Calculated properties

Crystal; Symmetry; Case; Functional; Result
CoAl5; P4/mmm; -; DFT-PBEsol; "electronic density of states near the Fermi level (within about 0.2 eV) 0.419 states/eV per atom; isotropic shear modulus μ (Hill approximation) 51.08 GPa; VRH Young's modulus 131.5 GPa; elastic modulus C11 227.2 GPa; elastic modulus C12 45.24 GPa; elastic modulus C13 55.01 GPa"
B2Ga3P3Sb2; R3m, rhombohedral; (0001) in-plane biaxial strain of +0.5%; SCAN+rVV10; electronic density of states near the Fermi level (within about 0.2 eV) 0.104 states/eV per atom
cubic BaMoO3; -; (001) in-plane biaxial strain of +2.4%; v2-sregTM; electronic density of states near the Fermi level (within about 0.2 eV) 0.417 states/eV per atom
IrNiPt2Ta2Zn2; C222, orthorhombic; (001) biaxial strain, ε∥ = +1.6%, ε⊥ = 0; rev-vdW-DF2; electronic density of states near the Fermi level (within about 0.2 eV) 0.644 states/eV per atom